First-principles data

1. Al₂In₆As₅PSb₂ in Imm2, orthorhombic: LDA E_form -0.23 eV atom⁻¹
2. Pb4SnS4Se in I4mm: PET-MAD-S 1.6 (machine-learned potential) E_form -0.64 eV atom⁻¹
3. Sn₂TiSe₆ in C2/m, monoclinic, two-dimensional (2D) nanosheet, 1L: PBE+D3(BJ) E_form -0.46 eV atom⁻¹
4. Ga₂In₄PAs₅ in Cm, monoclinic: SCAN (remark: doubtful: it includes the strain energy of another functional's geometry) E_form -0.32 eV atom⁻¹
5. Pb₆C₄SnGe in C2, monoclinic: r2SCAN (remark: doubtful: it includes the strain energy of another functional's geometry) E_form 1.12 eV atom⁻¹
6. Hf₂TeSeS₂, two-dimensional (2D) nanosheet: PBE (remark: doubtful: it includes the strain energy of another functional's geometry) E_form -1.32 eV atom⁻¹
7. Sn₂GeSi in P3m1, trigonal: r2SCAN E_form 0.14 eV atom⁻¹
8. Bi2Sb2STe5 in Pm: PBE+D3 (remark: doubtful: it includes the strain energy of another functional's geometry) E_form -0.19 eV atom⁻¹
9. Sn₂CGe in R3m, rhombohedral: LDA E_form 0.67 eV atom⁻¹
10. Sb2SeTe2 in Pm: LDA (remark: doubtful: it includes the strain energy of another functional's geometry) E_form -0.18 eV atom⁻¹
11. BN (boron nitride) in P-6m2, hexagonal: rev-vdW-DF2 E_form -1.35 eV atom⁻¹; vs observed: BN (phase not stated): formation enthalpy -60.7 kcal/mol, or -1.32 eV/atom (powder, 298 K, combustion calorimetry)
12. Fe₂BaS₄ in I4/m, tetragonal: RPBE (remark: doubtful: it includes the strain energy of another functional's geometry) E_form -0.69 eV atom⁻¹